Compound & Space group & System & Functional & Result \\
\hline
In$_{3}$Ga$_{2}$PSb$_{4}$(100) surface & #44 & t$_{film}$ = 4.4 Å & HSE06 & calculated band gap E$_{g}$ 1.33 eV \\
Sc$_{6}$PtBi$_{2}$ & #157 & - & optB86b-vdW & DOS near E$_{F}$ (about ±0.4 eV) 1.228 states/eV per atom \\